Computed values

KBiO2 [C2/c], Pb substituting for Bi, 1 in 8
functional: HSE06
calculated widest band gap in the vicinity of the Fermi level: 1.676 eV
calculated HOMO-LUMO energy gap ΔEHL: 0.927 eV
total magnetic moment per cell: 1 μ_B
maximum site-projected spin moment: 0.183 μ_B